Computed values

AgPd<sub>2</sub>Mg<sub>7</sub>(11-20) surface in #156, 9.2 Å thick film
functional: DFT (PBEsol)
remark: doubtful
mean density of states in a window of roughly ±0.2 eV centred on E<sub>F</sub>: 0.450 states/eV per atom

Ti<sub>2</sub>NbTe<sub>6</sub> in #12, two-dimensional (2D) nanosheet, number of layers: 1
functional: MS-PBEl
mean density of states in a window of roughly ±0.2 eV centred on E<sub>F</sub>: 0.555 states/eV per atom

CrRh2 in P63/mmc, (10-10) surface, 9.2 Å film
functional: r2SCAN meta-GGA
remark: doubtful
mean density of states in a window of roughly ±0.2 eV centred on E<sub>F</sub>: 1.037 states/eV per atom
spin polarization near the Fermi level: 1.54 %
largest atomic spin magnetic moment: 3.178 μ_B

Ta5Mo2 in I4/mmm, (101) surface, 9.6 Å film
functional: r2SCAN meta-GGA
mean density of states in a window of roughly ±0.2 eV centred on E<sub>F</sub>: 0.805 states/eV per atom

NiRu<sub>4</sub>Hf<sub>5</sub>(110) surface in #123, 9.0 Å thick film
functional: DFT-LDA
mean density of states in a window of roughly ±0.2 eV centred on E<sub>F</sub>: 0.741 states/eV per atom

D03 WTa<sub>3</sub> in #225
functional: DFT (PBEsol)
mean density of states in a window of roughly ±0.2 eV centred on E<sub>F</sub>: 1.017 states/eV per atom
mean magnitude of the group velocity on the Fermi surface: 6.357 10⁵ m/s

TiW2NbO8 in Cmm2, (010) surface, 10.3 Å film
functional: DFT-LDA
mean density of states in a window of roughly ±0.2 eV centred on E<sub>F</sub>: 0.419 states/eV per atom

Pd3Te2 in R32, (0001) surface, 5.3 Å film
functional: DFT (PBEsol)
mean density of states in a window of roughly ±0.2 eV centred on E<sub>F</sub>: 0.819 states/eV per atom

CaCuP2 in Cmcm
functional: r2SCAN meta-GGA
mean density of states in a window of roughly ±0.2 eV centred on E<sub>F</sub>: 0.245 states/eV per atom

Zr4AlAs in P4/mcc, (101) surface, 4.2 Å film
functional: DFT (PBEsol)
mean density of states in a window of roughly ±0.2 eV centred on E<sub>F</sub>: 1.219 states/eV per atom

Ga<sub>2</sub>Y<sub>4</sub>O(100) surface in #139, 6.7 Å thick film
functional: r2SCAN meta-GGA
mean density of states in a window of roughly ±0.2 eV centred on E<sub>F</sub>: 0.934 states/eV per atom

HfCuZn in P-62m, (10-10) surface, 11.7 Å film
functional: DFT (PBEsol)
mean density of states in a window of roughly ±0.2 eV centred on E<sub>F</sub>: 0.834 states/eV per atom

ZrNb2Mo2, (001) film, about 9 Å thick (on the ordered crystal's own axes), with Ta for the outermost Mo
functional: DFT (PBEsol)
mean density of states in a window of roughly ±0.2 eV centred on E<sub>F</sub>: 1.195 states/eV per atom

ZrHfSi<sub>2</sub>(110) surface in #123, 8.0 Å thick film
functional: DFT (PBEsol)
remark: doubtful
mean density of states in a window of roughly ±0.2 eV centred on E<sub>F</sub>: 0.330 states/eV per atom

AlNb<sub>5</sub>(010) surface in #65, 20.4 Å thick film
functional: BEEF-vdW
mean density of states in a window of roughly ±0.2 eV centred on E<sub>F</sub>: 1.034 states/eV per atom

HfFeGe in P4/nmm, (001) surface, 18.7 Å film
functional: HSE06 hybrid DFT
mean density of states in a window of roughly ±0.2 eV centred on E<sub>F</sub>: 0.325 states/eV per atom

AlPd<sub>2</sub>Pt(101) surface in #140, 4.4 Å thick film
functional: r2SCAN meta-GGA
mean density of states in a window of roughly ±0.2 eV centred on E<sub>F</sub>: 0.732 states/eV per atom

In<sub>2</sub>PdPtBa in #129
functional: r²SCAN+SOC
remark: doubtful
mean density of states in a window of roughly ±0.2 eV centred on E<sub>F</sub>: 0.594 states/eV per atom

Cu<sub>2</sub>La, (110) thin film, ca. 13 Å thick, outermost copper exchanged for silver
functional: vdW-DF-cx
mean density of states in a window of roughly ±0.2 eV centred on E<sub>F</sub>: 0.680 states/eV per atom

GaMg<sub>4</sub>Ba<sub>5</sub>, (110) thin film, ~9 Å slab cut parallel to {110} of the cubic parent structure, with Ge occupying the outermost Ga sites
functional: HSE06 hybrid DFT
mean density of states in a window of roughly ±0.2 eV centred on E<sub>F</sub>: 0.813 states/eV per atom

Ru<sub>4</sub>Nb<sub>3</sub>Ta(110) surface in #123, 8.6 Å thick film
functional: HSE12s
mean density of states in a window of roughly ±0.2 eV centred on E<sub>F</sub>: 0.693 states/eV per atom

Cu<sub>5</sub>Pd<sub>4</sub> in #139
functional: HSE06 hybrid DFT
mean density of states in a window of roughly ±0.2 eV centred on E<sub>F</sub>: 0.258 states/eV per atom

Al<sub>2</sub>La<sub>3</sub>Mg(110) surface in #123, 5.3 Å thick film
functional: HSE06 hybrid DFT
mean density of states in a window of roughly ±0.2 eV centred on E<sub>F</sub>: 0.750 states/eV per atom

scandium(III) telluride (Sc<sub>2</sub>Te<sub>3</sub>) in #15
functional: DFT (PBEsol)
mean density of states in a window of roughly ±0.2 eV centred on E<sub>F</sub>: 0.088 states/eV per atom

Ta<sub>3</sub>AsP<sub>2</sub> in #187
functional: HISS
mean density of states in a window of roughly ±0.2 eV centred on E<sub>F</sub>: 0.111 states/eV per atom

SnNi<sub>2</sub>Sb in #187
functional: HSE06 hybrid DFT
mean density of states in a window of roughly ±0.2 eV centred on E<sub>F</sub>: 0.372 states/eV per atom
mean magnitude of the group velocity on the Fermi surface: 8.747 10⁵ m/s

ZrNbSb in Pnma, (100) surface, 11.0 Å film
functional: r²SCAN+SOC
mean density of states in a window of roughly ±0.2 eV centred on E<sub>F</sub>: 0.665 states/eV per atom

Mn<sub>4</sub>NbZr(10-10) surface in #164, 12.5 Å thick film
functional: DFT (PBEsol)
remark: doubtful
mean density of states in a window of roughly ±0.2 eV centred on E<sub>F</sub>: 1.285 states/eV per atom
spin polarization near the Fermi level: 0.52 %
largest atomic spin magnetic moment: 2.984 μ_B

ScTi4In5 in P4/mmm
functional: DFT (PBEsol)
remark: doubtful
mean density of states in a window of roughly ±0.2 eV centred on E<sub>F</sub>: 0.791 states/eV per atom
spin polarization near the Fermi level: 7.87 %
largest atomic spin magnetic moment: 0.434 μ_B

LaSi, (001) film, about 12 Å thick, with Zr for the outermost La
functional: DFT (PBEsol)
mean density of states in a window of roughly ±0.2 eV centred on E<sub>F</sub>: 1.017 states/eV per atom

Ni<sub>2</sub>Ta<sub>3</sub>(110) surface in #139, 6.7 Å thick film
functional: DFT-LDA
mean density of states in a window of roughly ±0.2 eV centred on E<sub>F</sub>: 1.338 states/eV per atom

Al<sub>4</sub>Co<sub>5</sub>Fe in #123
functional: DFT (PBEsol)
mean density of states in a window of roughly ±0.2 eV centred on E<sub>F</sub>: 0.452 states/eV per atom
spin polarization near the Fermi level: 16.49 %
isotropic shear modulus μ (Hill approximation): 109.9 GPa
VRH-averaged elastic modulus E: 277.9 GPa
elastic stiffness coefficient c<sub>11</sub>: 298.1 GPa
elastic stiffness coefficient c<sub>12</sub>: 138.0 GPa